First-principles data

formula & space group & case & theory & remark & result \\
\hline
α-cristobalite SiO2(101) containing 4.9 Si–H bonds per nm² & - & O atom (in OH; bonded to H, and to Si of the surface; accepting an H bond from O) of reacted O3 (split into OH (with H from the slab, on Si) and HO2 (with H from the slab, on Si)), coverage 0.61 per nm² & r²SCAN ΔSCF on r²SCAN+rVV10 geometries & its lab check passed, but had no case like this; other products may be lower & O 1s core ionization energy (relative to the vacuum level of the surface with no adsorbate, calibrated using one experimental peak) 538.73 eV; oxygen 1s core-electron binding energy shift (ΔCEBE) from the same level in the substrate 1.00 eV; ΔBE_initial(O 1s) vs. substrate peak 0.42 eV; final-state component of the O 1s CLS (referenced to the substrate line) 0.58 eV \\
amorphous gallium zinc oxide with an atomic Ga:Zn ratio of 5:1 & - & Ga atom (neighbours O at 1.79, 1.82, 1.89 and 1.90 Å; nearest metal Ga at 2.89 Å; 4.61 Å from the defect) at an O vacancy with two H 2.3 and 2.4 Å away (charge +1; as H2; the missing O was bonded to 3 Ga; the metals nearest to the vacant site are Ga at 1.7 Å, Ga at 2.6 Å, Ga at 2.8 Å, Ga at 2.9 Å and Ga at 3.4 Å) & LAK on r²SCAN geometries & not checked against measurements; a learned potential made the glass; the isotropic part lacks core polarization; this form is never the stable one in HSE06 & a_iso for ⁶⁹Ga 21.9 MHz; principal hyperfine parameter Aii(⁶⁹Ga), smallest by absolute value 21.0 MHz; principal ⁶⁹Ga HFCC (middle in magnitude) 21.2 MHz; largest-magnitude principal value of the ⁶⁹Ga hyperfine tensor 23.5 MHz \\
hexagonal lanthanum(III) oxide & - & point defect In_La & r²SCAN & - & Q_Bader(In), q = +2 1.87 e; Q_Bader(In), q = 0 1.83 e; Q_Bader(In), q = -2 0.76 e \\
the reaction CH2N* → HCN* + H* on Pt(111) & - & - & rev-vdW-DF2 & this method missed its lab check & transition-state energy relative to the adsorbed reactant 1.16 eV \\
SiH2I2 on the Si-terminated (111) facet of TiSi2 (C54 structure) after preadsorption of 3.7 N(CH3)2 per nm² & - & 1.36 nm² cell & optB88-vdW//rev-vdW-DF2 & the same calculation in rev-vdW-DF2 missed its lab check on clean surfaces; it may split as it lands & chemisorption or physisorption energy (negative if bound) -0.59 eV \\
V_O–Cl pair near the monoclinic HfO2(001)/amorphous SiO2 heterointerface & - & 0.7 Å into the monoclinic HfO2 from interface 1 & r²SCAN & one site in one model; the defect moves or rebonds away from this site; not checked against measurements & passivation reaction energy (negative if exothermic) exchanging atoms with Cl2 molecules (Fermi level at mid-gap of monoclinic HfO2) -0.94 eV; passivation reaction energy (negative if exothermic) from HCl, releasing 1/2 H2 (Fermi level at mid-gap of monoclinic HfO2) 0.03 eV \\
sapphire (aluminium oxide) & - & point defect In_Al, net spin 1 μB at charge -1 and 0 μB at charge -2 & HISS + one-dimensional multiphonon theory with HSE06 coupling & one charge is never the lowest (negative U); such values missed their lab check badly, and real capture can be far faster & direct multiphonon electron capture cross-section at room temperature, charge state -1 1.2e-15 cm² \\
BiSbTe3 & P2/m, #10 & point defect Nb_Sb, an ordered alloy & DD-RSH-CAM & an unsure finite-size correction; spin-orbit coupling matters here, and is left out; less sure for a partly filled d or f shell; a charge may not be stable; this method missed its lab check & E(1+/2+) - E_VBM 0.01 eV; E_CBM - E(1+/2+) 0.46 eV; E(0/1+) - E_VBM 0.15 eV; E_CBM - E(0/1+) 0.32 eV; E(1−/0) - E_VBM 0.41 eV; E_CBM - E(1−/0) 0.06 eV \\
HF-mediated Si–O bond scission in the SiO2 model cluster SiF3-OSi(OH)3 in water & - & no further explicit waters, etchant at 1 mol/L, associative path & ωB97M-V/SMD//B3LYP-D4 & this method missed its lab check & electronic energy of the reactant complex relative to the isolated reactants -27.8 kJ/mol; ΔE_elec of TS1 (Si–F formation, H transfer) vs. separated reactants 71.8 kJ/mol; Eel(adduct intermediate) − Eel(separated reactants) -26.4 kJ/mol; product complex (PC) electronic energy relative to infinitely separated reactants -22.4 kJ/mol \\
2H-WSe2:P (P63/mmc, [P] = 3.2×10²⁰ cm⁻³, 1% of Se sites) & - & bulk layered crystal, periodic array of neutral dopants, at the undoped r2SCAN+rVV10 lattice, no spin-orbit coupling & r²SCAN on r²SCAN+rVV10 geometries & not checked against measurements & valence-band shift ΔEv relative to the undoped crystal, aligned at the host cores 0.064 eV; unfolded weight at the valence band edge Ev 92 %; percentage contribution of phosphorus to the valence band maximum (VBM) 3.3 %; conduction-band shift ΔEc relative to the undoped crystal, aligned at the host cores 0.016 eV; remaining spectral weight at the bottom of the conduction band 99 %; P character at the bottom of the conduction band 0.1 % \\
hydroxylated monoclinic HfO2(-111), with 2.3 terminal OH and 2.3 bridging OH per nm² & - & surface Hf atom (bonded to 6 O, and to O of the adsorbate; 1.6 Å below the adsorbate-free surface's top heavy atom) beside the adsorbed product of the step O-H* + Ir(acac)3 → O-Ir(acac)2* + Hacac, coverage 0.76 per nm² & PBEsol ΔSCF on r²SCAN+rVV10 geometries & its lab check passed, but had no case like this; the product may have lower forms; less sure for a transition metal in a compound & hafnium 4f7/2 core-electron binding energy shift (ΔCEBE) from the same level in the substrate 0.10 eV \\
bare Cu(100) & - & N atom (in C6H18N3Sn; bonded to 2 C and Sn, and to Cu of the surface) of reacted Sn(NMe2)4 (split into C6H18N3Sn (on Cu) and C2H6N (on Cu)), coverage 0.99 per nm² & RPBE ΔSCF on r²SCAN+rVV10 geometries & its lab check passed, but had no case like this; other products may be lower & N 1s core-level binding energy relative to EF (calibrated against one experimental peak) 398.06 eV \\
formation of Al(CH3)2* and Cl* from Al(CH3)2Cl* on the Al/Ni-terminated NiAl(110) slab with CH3 preadsorbed at a surface density of 7.5 nm⁻² & - & 0.94 nm² cell & harmonic transition-state theory on RPBE//rev-vdW-DF2 & the layer rearranges into a higher form than its reference, and a lower one may exist; an adsorbed state may be short-lived; the layer has a lower arrangement that the search missed; the barrier may be far too high, as the path may not begin at the reactant's lowest pose & log10 of the backward rate constant in site⁻¹ s⁻¹ at 300 °C and unit coverages 2.9 \\
alpha-quartz germanium oxide & P3_121, #152 & point defect P_Ge, charge +1, C2 symmetry, local vibrational mode: the 3rd highest of 9 & r²SCAN & - & fraction of the mode's kinetic energy localized on the defect's P atom 0.29; fractional contribution to the mode's kinetic energy from the largest contributor of 3 oxygen atoms 1.54 Å from the defect's phosphorus 0.28; kinetic energy distribution (KED) fraction for the 2nd most contributing of 3 O atoms located 1.54 Å from the defect P 0.26; proportion of the vibrational mode's kinetic energy carried by an O neighbour 1.54 Å away from the P of the defect (3rd greatest share of 3 such neighbours) 0.06; angle between the c axis and the displacement of the defect P atom 71 ° \\
cubic gallium(III) phosphide & - & O_P–Mg_Ga complex, in its lowest form at each charge & DD-r²SCAN & not checked against measurements & lowest eigenvalue of the elastic dipole tensor in charge state -1, with the Fermi level at the VBM (positive for lattice expansion) -8.3 eV; elastic dipole tensor, middle principal component, q = -1, EF at VBM, positive if the defect expands the lattice -7.5 eV; largest principal value of the elastic dipole tensor in charge state -1 with the Fermi level at the VBM (positive for lattice expansion) 3.3 eV \\
interstitial molecular O2 in amorphous In-Ga-Zn-O with In:Ga:Zn of 2:1:2 & - & - & HISS & a learned potential made the glass; not checked against measurements, and a related check on crystals missed & standard deviation over sites beside voids of the effective correlation energy U 0.48 eV \\